Calculated properties

formula; space group; system; functional; result
WNbSeTe3; P3m1; shear strain of +2.25% between the [1-100] and [11-20] directions; r2SCAN+rVV10; "mean distance to the nearest neighbour 2.710 Å; shortest distance from W to its first shell of neighbours 2.580 Å; longest distance from W to its first shell of neighbours 2.735 Å"
MnC18N5H16O4; P-1; uniaxial ε_[001] = +4.5%, ε⊥ = 0; r2SCAN+rVV10; "mean distance to the nearest neighbour 1.176 Å; shortest distance from O to its first shell of neighbours 1.310 Å; longest distance from O to its first shell of neighbours 1.462 Å"
Ga2Sb2NP3; P3m1; in the unit cell of Ga2Al2NP3; r²SCAN; "mean distance to the nearest neighbour 2.199 Å; mean distance from the Sb site to its 4 nearest neighbours 2.380 Å"
Sc4RhCo2Mg; R-3m; in the unit cell of Sc4RhCo2Zn; r²SCAN; "mean distance to the nearest neighbour 2.699 Å; mean distance from the Mg site to its 8 nearest neighbours 2.812 Å"
Pd5Ag; C2/m; (001)-plane biaxial strain: +2%, cell clamped out of plane; r²SCAN; "mean distance to the nearest neighbour 2.792 Å; shortest distance from Pd to its first shell of neighbours 2.792 Å; longest distance from Pd to its first shell of neighbours 2.886 Å"
tungsten(IV) oxide; Pbcn; in the unit cell of SnO2; r²SCAN; "mean distance to the nearest neighbour 2.031 Å; mean distance from the W site to its 6 nearest neighbours 2.077 Å"
C4H9NO4Se; Pc; (001)-plane biaxial strain: +1.6%, cell clamped out of plane; r2SCAN+D3(BJ); "mean distance to the nearest neighbour 1.153 Å; shortest distance from H to its first shell of neighbours 1.024 Å; longest distance from H to its first shell of neighbours 1.092 Å"
In6N2P3Sb; Pm; (010)-plane biaxial strain: +1%, cell clamped out of plane; r²SCAN; "mean distance to the nearest neighbour 2.379 Å; shortest distance from Sb to its first shell of neighbours 2.769 Å; longest distance from Sb to its first shell of neighbours 2.790 Å"
Na2BaBe2F8; R-3m; in the unit cell of Na2SrBe2F8; HSE; "mean distance to the nearest neighbour 1.753 Å; mean distance from the Ba site to its 6 nearest neighbours 2.557 Å"
BaSrGe4; P2/m; in the unit cell of BaSrSi4; r²SCAN; "mean distance to the nearest neighbour 2.710 Å; mean distance from the Ge site to its 3 nearest neighbours 2.510 Å"
Ba2GaVO6; Fm-3m; in the unit cell of Ba2GaNbO6; HSE; "mean distance to the nearest neighbour 2.125 Å; mean distance from the V site to its 6 nearest neighbours 1.923 Å"
WMo3S2Te6; Imm2; +1.5% biaxial strain in the (010) plane, other dimensions held; r2SCAN+rVV10; "mean distance to the nearest neighbour 2.629 Å; shortest distance from Mo to its first shell of neighbours 2.443 Å; longest distance from Mo to its first shell of neighbours 2.751 Å"
LaPdCuLi; R3m; shear strain of +3.6% between the [11-20] and [1-100] directions; r²SCAN; "mean distance to the nearest neighbour 2.646 Å; shortest distance from Li to its first shell of neighbours 2.529 Å; longest distance from Li to its first shell of neighbours 2.606 Å"
BaSc2SnO6; P4/mmm; in the unit cell of BaAl2SnO6; r²SCAN; "mean distance to the nearest neighbour 2.014 Å; mean distance from the Sc site to its 6 nearest neighbours 1.899 Å"
Ni2Co7; Immm; in the unit cell of Ni2Cu7; r²SCAN; "mean distance to the nearest neighbour 2.503 Å; mean distance from the Co site to its 12 nearest neighbours 2.510 Å"
Hg4S3Te; Pm; on the lattice of Cd4S3Te; GGA-PBEsol; "mean distance to the nearest neighbour 2.551 Å; mean distance from the Hg site to its 4 nearest neighbours 2.598 Å"